First-principles data

PBEsol on rescaled r²SCAN geometries gives the bound Br–vacancy pair, with the vacancy on the V site, in vanadium disilicide [P6222] (remark: not checked against measurements; the lowest interstitial has a host atom off its site, which may take a high barrier to reach; in the undisturbed crystal it would dissolve less, bind to vacancies much more strongly and perhaps move faster) a log10 of the vacancy-to-host-atom ratio at which half of the bromine is trapped at 100 °C of -57.5, a log10 of the vacancy-to-host-atom ratio at which half of the bromine is trapped at 400 °C of -32.1 and a log10 of the vacancy-to-host-atom ratio at which half of the bromine is trapped at 800 °C of -20.3.